| Crystal | System | Functional | Remark | Result |
|---|---|---|---|---|
| elementary step SiBr₂Cl* + * → SiBrCl* + Br* on Mo₅Si₃(110) with Si termination | - | harmonic transition-state theory on r2SCAN+rVV10//rev-vdW-DF2 | the same calculation in rev-vdW-DF2 missed its lab check on barriers; the saddle has no imaginary mode on a rigid slab; the saddle is mainly another motion than the bond's breaking | log10 of the forward rate constant in s⁻¹ (200 °C) 10.3; log10 of the forward rate constant in s⁻¹ (300 °C) 10.7; log10 of the forward rate constant in s⁻¹ (400 °C) 11.0; log10 of the backward rate constant in s⁻¹ (300 °C, per site at unit coverages) 1.1 |
| CH₃CH₂OH* → CH₃CH₂O* + H* on Ru(0001) precovered with 1.3 hfac nm⁻² | 1.59 nm² cell, hfac: hexafluoroacetylacetonate | rev-vdW-DF2 | the barrier may be too high, as the path starts above the reactants' lowest state | O-H distance in the transition state (breaking bond) 1.43 Å; magnitude of the transition state's imaginary frequency (rigid slab) 1173 cm-1; net Bader charge on the adsorbate in the transition state -0.29 e; zero-point correction to the forward barrier -0.29 eV |
| hexagonal GaN | complex of phosphorus replacing nitrogen and manganese replacing gallium, charge +1, Cs but nearly C3v symmetry, local vibrational mode: the highest of 3, mainly a stretch of Mn-P, in a phonon gap | HSE06 at r2SCAN's lattice | its lab check passed, but had no case like this | harmonic wavenumber 444 cm-1 |
| amorphous multicomponent oxide with In, Ga and Zn cations in a mole ratio of 2:1:1 | O atom (of a hydroxyl; neighbours Ga at 1.98 Å (which has 4 O), Zn at 2.26 Å (5 O), In at 2.28 Å (6 O); H at 1.016 Å; 1.02 Å from the defect) at interstitial H (charge +1; as a hydroxyl; nearest metals Ga at 2.3 Å, Zn at 2.5 Å, In at 2.7 Å, Ga at 2.7 Å and Zn at 2.8 Å), 1 eV broadening, energy scale calibrated to ZnO's measured peak | LAK with a full core hole on r2SCAN geometries | such values missed their lab check; a learned potential made the glass | onset of the O K-edge absorption (where the cross-section reaches 0.25 Mb) 533.70 eV; centroid of the O K-edge absorption (over 528 to 548 eV) 539.49 eV; peak energy of the O K-edge absorption (1st of 3 peaks) 536.8 eV; peak energy of the O K-edge absorption (2nd of 3 peaks) 539.0 eV; peak energy of the O K-edge absorption (3rd of 3 peaks) 545.5 eV |
| gaseous GaMe2(nBu) | name: butyldimethylgallium | binary-encounter-Bethe (BEB) theory on G0W0 levels//ωB97X-D3(BJ) | not checked against measurements | electron-impact ionization rate coefficient (Maxwellian electrons, kT = 2 eV) 5.2e-16 m³/s; electron-impact ionization rate coefficient (Maxwellian electrons, kT = 3 eV) 4.3e-15 m³/s; electron-impact ionization rate coefficient (Maxwellian electrons, kT = 5 eV) 2.9e-14 m³/s; electron-impact ionization rate coefficient (Maxwellian electrons, kT = 10 eV) 1.5e-13 m³/s |
| CH3CHO adsorbed on Ir(100) | - | detailed balance with unit sticking on optB88-vdW//rev-vdW-DF2 | the same calculation in rev-vdW-DF2 missed its lab check on binding energies; some starts fell apart, so it may be short-lived | log10 of the desorption rate constant in s⁻¹ (200 °C) 5.9; log10 of the desorption rate constant in s⁻¹ (300 °C) 7.9; log10 of the desorption rate constant in s⁻¹ (400 °C) 9.3 |
| Si(100)-(2×1)-H phase with all dimers doubly occupied as H–Si–Si–H | band of the rock of CH3 bonded to O (mixed with the O-C stretch of CH3 bonded to O; 7 modes per cell) at the reacting site after the step Si-H* + Hf(OMe)4 → Si-Hf(OMe)3* + MeOH, 1.2 nm² cell | r2SCAN+rVV10 | the product may have lower forms | share of the named motion in the band 76 % |
| gas-phase reaction between TiBr₄ and SiHCl yielding the insertion product Ti(SiHBrCl)Br₃ | - | ωB97X-D3(BJ) | - | Hirshfeld charge on the Ti in the product 0.27 e; Hirshfeld charge on the Si in the product 0.19 e |